Simulation summary

TiW6 in R-3m, Hf substituting for Ti, 1 in 4 by GGA-PBEsol => substitutional energy 0.58 eV
NiAs-type aluminum arsenide in #194, Zr substituting for Al (Zr<sub>Al</sub>), 1 in every 18 substituted by HSE (remark: doubtful) => N(E) within ~0.4 eV of E<sub>F</sub> 0.093 states/eV per atom
CdZn2Se3, neutral Zn-on-Cd antisite in a sheet, 36-atom cell by r²SCAN (remark: doubtful: the result may have an error that comes from the set-up or the analysis) => mean radial displacement of the defect's first coordination shell (positive outward) -0.089 Å
rocksalt plutonium monoantimonide by r²SCAN => N(E) within ~0.4 eV of E<sub>F</sub> 1.868 states/eV per atom, spin polarization around the Fermi energy 92.01 %, maximum atom-resolved spin moment 4.984 μ_B [expt.: ordered moment = 0.63 μB (for Pu)]
tetragonal IrIn<sub>2</sub>(101) surface in #140, thickness t = 6.4 Å by HSE (remark: doubtful: it includes the strain energy of another functional's geometry) => surface energy σ 0.86 J m-2
tetragonal CaZn<sub>2</sub>GaAl(100) surface in #119, thickness t = 8.1 Å by r²SCAN => surface energy σ 1.07 J m-2
VMnFeCo in F-43m by AM05 (remark: doubtful) => magnetic moment 1.20 μB per atom
monoclinic Sc<sub>5</sub>CuSe<sub>5</sub>S<sub>3</sub> in #8 by GGA-PBEsol => heat of formation -1.59 eV atom⁻¹
tetragonal Cs<sub>2</sub>TeCl<sub>4</sub>Br<sub>2</sub> in #139, neutral Br-on-Cl antisite (Br<sub>Cl</sub>), 36-atom simulation cell by HSE => calculated max. energy gap near E<sub>F</sub> 3.029 eV, calculated occupied-unoccupied gap 3.029 eV
trigonal InGaSeTe in #156, atomically thin sheet, 1 layer thick by HISS (remark: doubtful) => ionization energy 5.98 eV
trigonal CoAg<sub>3</sub>Cu<sub>2</sub> in #156 by PET-OMat-S (machine-learned potential) => mean atomic volume 14.8 Å³/atom
orthorhombic Ca<sub>2</sub>In<sub>8</sub>Sn in #65 by HSE => N(E) within ~0.4 eV of E<sub>F</sub> 0.434 states/eV per atom
Fr2CdTe2 in Ibam, In substituting for Cd, 1 in 6 by r²SCAN+D3(BJ) => net spin magnetic moment per cell 1 μ_B, maximum atom-resolved spin moment 0.203 μ_B
cubic barium disilicide in #212, Mn substituting for Si (Mn<sub>Si</sub>), 1 in every 16 substituted by r²SCAN => lattice parameter a 6.761 Å, ⟨d<sub>NN</sub>⟩ (dopant site, 3-fold coordination) 2.510 Å, relative change in volume per atom 0.917 %
hexagonal Y<sub>3</sub>PtPd<sub>2</sub>In<sub>3</sub> in #189 by r²SCAN => mean atomic volume 21.8 Å³/atom
K2UO4 in I4/mmm, (001) surface, 19.8 Å film by PBEsol+SOC => calculated minimum direct energy gap 1.658 eV
orthorhombic MoPd<sub>5</sub> in #65, neutral Pd-on-Mo antisite (Pd<sub>Mo</sub>), 36-atom simulation cell by GGA-PBEsol => N(E) within ~0.4 eV of E<sub>F</sub> 0.954 states/eV per atom
tetragonal Sr<sub>3</sub>Au<sub>2</sub>Sn(101) surface in #123, thickness t = 10.8 Å by GGA-PBEsol => surface energy σ 0.79 J m-2
tetragonal aluminum in #139, Ir on a lattice site (Ir<sub>Al</sub>), doped with 6.25% iridium by LDA => N(E) within ~0.4 eV of E<sub>F</sub> 0.397 states/eV per atom
Rh5Ni, (110) film, about 8 Å thick ({100} on the underlying cubic axes), with Pd for the outermost Ni by HISS => calculated band-gap energy 0.00 eV
Li2IrBr6 in P-31m by r²SCAN+D3(BJ) => N(E) within ~0.4 eV of E<sub>F</sub> 0.530 states/eV per atom, spin polarization around the Fermi energy -35.80 %, VRH shear modulus G 7.51 GPa, polycrystalline Young's modulus (Hill) 19.79 GPa, elastic constant C<sub>11</sub> 42.66 GPa, elastic constant C<sub>12</sub> 16.52 GPa
rhombohedral Sc<sub>2</sub>Au<sub>4</sub>ZnGa in #166 by GGA-PBEsol => N(E) within ~0.2 eV of E<sub>F</sub> 0.462 states/eV per atom
SrBiO2Br in P21/m, (110) surface, 10.8 Å film by LDA => electron affinity 3.12 eV
LiFePb2O6 in C2/c by GGA-PBEsol (remark: not the ground state) => lowest zone-center optical phonon frequency (negative if imaginary) 51.19 cm^-1
tetragonal Ta<sub>2</sub>Co<sub>5</sub>NiAl<sub>4</sub> in #139 by MACE-MPA-0 (machine-learned potential) => mean atomic volume 12.6 Å³/atom
Pb4Cd2Se3Te3 in Cm, neutral Te vacancy (site 3 of 3), 36-atom cell, from the pure elements by r²SCAN => E<sub>f</sub> 2.08 eV
trigonal Nb<sub>3</sub>VGa<sub>2</sub>C<sub>2</sub> in #156 by mBEEF (remark: doubtful: it includes the strain energy of another functional's geometry) => heat of formation -0.56 eV atom⁻¹
CoPd2 in C2/m, (100) surface, 9.7 Å film by HSE (remark: doubtful: the cells may be in different spin or electronic states, so their differences needn't come from the stated change) => N(E) within ~0.2 eV of E<sub>F</sub> 0.293 states/eV per atom, spin polarization around the Fermi energy -24.90 %, maximum atom-resolved spin moment 2.470 μ_B
tetragonal Zr<sub>4</sub>Ru in #87, neutral Ru vacancy (V<sub>Ru</sub>), 25-atom simulation cell by r²SCAN => N(E) within ~0.4 eV of E<sub>F</sub> 1.035 states/eV per atom
InB3N4 in P3m1 by HSE (remark: doubtful) => calculated max. energy gap near E<sub>F</sub> 0.949 eV
orthorhombic Y<sub>2</sub>ScAu(010) surface in #44, thickness t = 12.7 Å by r²SCAN => workfunction 3.40 eV
CsCl-type IrAl, Sb substituting for Ir (Sb<sub>Ir</sub>), 1 in every 16 substituted by r²SCAN+rVV10 (remark: doubtful: it includes the strain energy of another functional's geometry) => substitutional energy 5.59 eV